First-principles data

We ran r2SCAN+rVV10 on the reaction Mo(PhEt)2 → C16H19Mo* + H* (by C-H scission; Mo(PhEt)2 = bis(ethylbenzene)molybdenum) at a full inhibitor layer of pyridine (bound by pyridine → C5H4N* + ½ H2; 4.7 per nm²) on clean W(110) (1.48 nm² cell) (remark: not checked against measurements; the inhibitors move aside, over an unknown barrier) and found that its ETS − EIS, with the adsorbed state as initial state (IS) is 2.10 eV.

We ran rev-vdW-DF2//r2SCAN+rVV10 on the reaction [C5H7O2]* + MoO2Cl2 → Cl* + [C5H7O2]MoO2Cl* at a full inhibitor layer of acetylacetone (enol) (bound by Hacac → C5H7O2* + ½ H2; 2.7 per nm²) on clean Co(0001) (1.47 nm² cell) (remark: not checked against measurements; a structure isn't fully relaxed; from a constrained structure, not a true saddle; the adsorbed precursor is ionized, so this holds only at about one per cell) and found that its ETS − EIS, with the adsorbed state as initial state (IS) is 0.49 eV.

When the reaction O-Ta(NMe2)4* + H2O → O-Ta(NMe2)3(OH)* + HNMe2 (co-reactant's ligand exchange; following O-H* + Ta(NMe2)5 → O-Ta(NMe2)4* + HNMe2; the grafted Ta is bonded to one O of the surface) on α-cristobalite SiO2(101) with single silanols (one OH per surface Si) at 4.9 per nm² (1.63 nm² cell) is calculated with rev-vdW-DF2//r2SCAN+rVV10 (remark: r2SCAN+rVV10 missed its lab check on barriers), the surface reaction barrier from the adsorbed reactant, E_act is 0.34 eV, the ETS − E(separated reactants) is -0.28 eV, the reverse barrier from the adsorbed products is 1.02 eV and the overall kinetic barrier for reaction and desorption (largest cumulative climb between any state and a later one) is 0.92 eV.

We ran HSE06-D3(BJ)//r2SCAN+rVV10 on the reaction CH3* + H* → CH4(g) (recombinative desorption) at two bonded surface atoms (Ga-CH3 and P-H) on otherwise adsorbate-free In0.5Ga0.5P(110) surface (1.36 nm² cell) (remark: r2SCAN+rVV10 missed its lab check on barriers; a higher saddle may lie on the way; one random arrangement of the alloy) and found that its Ea is 1.84 eV and its reverse barrier from the adsorbed products is 1.91 eV.